Computed values

PBE+D3(BJ) run on indium monosulfide, two-dimensional crystal finished: EA = 4.52 eV
r2SCAN+rVV10 run on WSeTe, sheet, two layers, turned 180°, Te over a hollow (remark: doubtful) finished: EA = 4.56 eV
r2SCAN run on zirconium disulfide, two-dimensional crystal, two monolayers in the same orientation, sulfur above zirconium finished: EA = 5.45 eV
PBE+D3(BJ) run on indium monotelluride, two-dimensional crystal finished: EA = 3.80 eV
HSEsol run on indium sulfide, two-dimensional crystal finished: EA = 5.74 eV
HSE06@PBE run on GaTe, sheet finished: EA = 3.53 eV
LDA run on PtSSe, sheet, two layers, parallel, Se over Se (remark: doubtful) finished: EA = 5.58 eV
r2SCAN+D3(BJ) run on BiSbSTe2, two-dimensional crystal, bilayer, 180° twist, Te on top of Te (remark: doubtful) finished: EA = 5.50 eV
HSE06@PBE run on molybdenum diselenide, two-dimensional crystal, bilayer, 180° twist, Se on top of Se finished: EA = 3.54 eV
rev-vdW-DF2 run on boron phosphide, two-dimensional crystal, bilayer, 180° twist, B above a hollow site finished: EA = 4.41 eV
PBE+D3(BJ) run on BiSbTe3, two-dimensional crystal, bilayer, 180° twist, Te on top of Te (remark: doubtful) finished: EA = 4.28 eV
HSE06@PBE run on Sb2SeTe2, two-dimensional crystal, 2L, twist angle 0°, Se aligned over a subsurface Te atom (remark: doubtful) finished: EA = 3.90 eV
LDA run on SnS2, sheet, two layers, parallel, S over a deeper S finished: EA = 5.53 eV
LDA run on ordered GaSe0.5S0.5, two-dimensional crystal, two monolayers in the same orientation, selenium above sulfur (remark: doubtful) finished: EA = 4.27 eV
LDA+SOC run on WSSe, two-dimensional crystal, bilayer, 0° twist, Se at the hollow site (remark: doubtful) finished: EA = 4.90 eV
PBE+D3(BJ) run on lead iodide, two-dimensional crystal, bilayer, parallel stacking, I over I finished: EA = 3.77 eV